{"formula": "2H-MoS2", "sg": "P63/mmc", "case": "Gd on Mo's site", "xc": "r2SCAN+rVV10", "remark": "this charge state isn't settled", "Q_Bader(Gd), q = -1 [e]": 1.60}
{"formula": "PbZrO3 (PZO)", "sg": "Pbam", "case": "gadolinium on the zirconium site", "xc": "r2SCAN meta-GGA", "remark": "this charge state isn't settled", "Q_Bader(Gd), q = +1 [e]": 2.20, "Q_Bader(Gd), q = -1 [e]": 2.18}